* Ta6Nb (R-3), (10-10) surface, 10.6 Å film: r2SCAN meta-GGA density of states within about 0.2 eV of the Fermi level 1.189 states/eV per atom
* Ti3V5Cr16 (P-43m): r2SCAN meta-GGA density 6.766 g/cm³, mean distance to the nearest neighbour 2.496 Å, lattice constant a 6.708 Å, mean distance from Ti to its 16 nearest neighbours 2.816 Å, mean distance from V to its 16 nearest neighbours 2.810 Å
* WRu3Al2, thin film exposing the (110) face, thickness ≈ 8 Å, indexed as {110} in the underlying cubic cell, Ga substituted for the outermost Al: HISS density of states within about 0.2 eV of the Fermi level 0.359 states/eV per atom
* TaPd14Cu (P4/mmm), Ni substituting for Pd (site 3 of 5), 1 in 28: GGA-PBEsol density of states within about 0.4 eV of the Fermi level 1.086 states/eV per atom, spin polarisation near the Fermi level -5.21 %, net spin moment of the cell 0.885 μB, largest spin moment on one atom 0.511 μB